Formula, Case, Theory, Remark, ΔG(lower → upper point) at T = 25 °C using the barrier-determining pair from ωB97M-V [kJ mol⁻¹]
aqueous cleavage of the Si-O bond of Si(OPO(OH)2)(OSiH3)2-OSiH3 (a cluster model of SiO2) by water (helped by H3PO4), "3 further explicit waters, etchant at 1 mol/L, associative path", B3LYP-D4/C-PCM, this method missed its lab check, 67.0
H3O⁺-assisted cleavage of the Si-N bond in SiH3-NHSiH3 (a model cluster for hydrogen-rich silicon nitride or polysilazane) by aqueous HF, "3 further explicit waters, etchant at 1 mol/L, its parts already together, associative path", B3LYP-D4/C-PCM, this method missed its lab check; ωB97M-V's Si-N barriers are far below those from measured etch rates, 36.2
aqueous cleavage of the Si-O bond of Si(C3H7)(OH)2-OSiH3 (a cluster model of a low-k film or a silane's monolayer) by water, "3 further explicit waters, in pure water, associative path", B3LYP-D4/C-PCM, this method missed its lab check, 122.6
aqueous cleavage of the B-O bond of [B(OH)3-OSiH3]⁻ (a cluster model of borosilicate glass) by water, "3 further explicit waters, in pure water, dissociative path", B3LYP-D4/C-PCM, this method missed its lab check, 32.1